TlBaPaS4 (I4mm) by HSE → computed smallest direct band-gap energy Eg,dir 2.56 eV, computed band gap including spin-orbit coupling 2.08 eV, computed smallest direct gap including spin–orbit coupling (SOC) 2.35 eV
Rb4VF6 (R-3c) by HSE → computed smallest direct band-gap energy Eg,dir 2.77 eV
KLi2CrH6 (Pnnm) by r²SCAN → computed smallest direct band-gap energy Eg,dir 3.07 eV
KDySe2 (R-3m) by HSE (remark: 4f levels left out) → computed smallest direct band-gap energy Eg,dir 3.58 eV